compound; space group; theory; result
SrBa2Na3As2P; Amm2, #38; r²SCAN+rVV10; volume per atom 28.3 Å3/atom
PtNi2LaB; Imma, #74; r²SCAN; "elastic stiffness C44 57.9 GPa; elastic stiffness C55 64.5 GPa; elastic stiffness C66 42.9 GPa"
NbFe; Pm-3m; r²SCAN; "Bader partial charge averaged over Nb sites 0.77 e; Bader partial charge averaged over Fe sites -0.77 e"
CaSe2; Pa-3, #205; r²SCAN+rVV10; "B/G 2.94; longitudinal sound velocity 4.01 km s⁻¹; shear-wave speed cs 1.94 km s⁻¹; mean acoustic wave velocity 2.18 km s⁻¹; T_Debye 214 K; minimal lattice thermal conductivity (k_min) 0.48 W m-1 K-1"
In2MgS4; I-42m, #121; r²SCAN+rVV10; "average Bader volume of Mg 6.3 Å^3; average Bader volume of In 18.8 Å^3; average Bader volume of S 32.5 Å^3"
Au3Ca3Si; C2/m, #12; r²SCAN; "average Bader volume of Ca 14.5 Å^3; average Bader volume of Au 33.5 Å^3; average Bader volume of Si 19.8 Å^3"
Cu6ZrHf2; P6/mmm, #191; r²SCAN; "real dielectric function ε1(633 nm) -14; ε2 at 633 nm 26"
AuPdYLa; Amm2, #38; r²SCAN; "shear modulus μ 23.9 GPa; Young's modulus E 65.0 GPa; Poisson ratio 0.36; density 8.84 g/cc; bulk modulus under hydrostatic loading 78.1 GPa; universal anisotropy 0.26"